Computed values

| Compound | Symmetry | experiment | Functional | Remark | Enthalpy of formation [eV atom⁻¹] |
|---|---|---|---|---|---|
| tetragonal Zr3Pd4As4 | #121 | - | HSE06 hybrid DFT | - | -0.93 |
| BaAuSi | P-6m2 | - | rSCAN | - | -0.64 |
| Ca3ZnO4 | Pm-3m | - | DFT-LDA | - | -2.81 |
| trigonal CaScCu2Si2 | #164 | - | r2SCAN meta-GGA | - | -0.58 |
| tetragonal K4InIBr4 | #87 | - | r2SCAN meta-GGA | - | -1.77 |
| tetragonal Ca4CoCuAg2N2 | #139 | - | r²SCAN+rVV10 | - | -0.49 |
| monoclinic Hg2Zn2STe3 | #6 | - | PBEsol+D3 | - | -0.19 |
| tetragonal Ta2W2Nb | #107 | - | DFT (PBEsol) | - | -0.08 |
| Si2Ge3 | R-3m | - | DFT (PBEsol) | - | 0.01 |
| NaSnH | P21/m | - | r2SCAN meta-GGA | - | -0.16 |
| orthorhombic ScGaAl2N4 | #25 | - | WC | doubtful: it includes the strain energy of another functional's geometry | -1.47 |
| gamma′-GaSe | - | GaSe (phase not stated): formation enthalpy -0.759 eV/atom (298 K, combustion calorimetry) | DFT-LDA | - | -0.55 |
| monoclinic YSc2Pt6Pd3 | #12 | - | r2SCAN meta-GGA | - | -1.03 |
| tetragonal Mn3PdAs | #115 | - | HSE06 hybrid DFT | - | -0.11 |
| Mo2TaW2N5 | P3m1 | - | r2SCAN meta-GGA | - | -0.48 |
| tetragonal Al4BP5 | #119 | - | DFT-LDA | doubtful: it includes the strain energy of another functional's geometry | -0.41 |
| orthorhombic LiNaNb2O6 | #25 | - | r2SCAN meta-GGA | - | -2.72 |
| trigonal C2GeSi9 | #156 | - | r2SCAN meta-GGA | - | 0.30 |
| tetragonal HfZrTi2N4 | #139 | - | N12 | - | -1.62 |
| Ta3MoC4 | Pmmm | - | HSE06 hybrid DFT | - | -0.51 |
| Ruddlesden–Popper Cs3Cd2Cl7 | - | - | DFT (PBEsol) | - | -1.65 |
| tetragonal Ti3InZn2 | #123 | - | DFT (PBEsol) | - | -0.21 |
| rhombohedral Na2SrPbBr6 | #146 | - | PET-OMAD-S (machine-learned potential) | - | -1.64 |
| orthorhombic NbW2VC4 | #35 | - | r2SCAN meta-GGA | - | -0.19 |